DFT-PBEsol run on rhombohedral KNbO3 [R-3, rhombohedral] finished: crystallographic density Dx = 3.992 g/cm^3, mean nearest-neighbour distance = 2.055 angstrom, length of lattice vector a = 5.436 angstrom, cell parameter along the c axis = 17.55 angstrom, mean K-site bond distance (CN = 6) = 2.702 angstrom [experimental value: KNbO3 (distorted perovskite, Amm2): density 4.62 g/cm³]
SCAN run on trigonal Ga2NP [P3m1, trigonal], +2% biaxial strain parallel to (0001) finished: density of states N(E) averaged over approximately EF ± 0.2 eV = 0.063 states/eV per atom
GW (G₀W₀@PBEsol) run on trigonal ZrS2 [P-3m1, trigonal], -0.5% biaxial strain parallel to (0001) finished: calculated minimum direct band gap = 2.330 eV
PW91 run on monoclinic InBAlAs3 [Cm, monoclinic] (remark: doubtful: it includes the strain energy of another functional's geometry) finished: formation energy = -0.11 eV/atom